DFT results

- Au4LiPd2 [Immm]: DFT (PBEsol) calculated energy gap 0.00 eV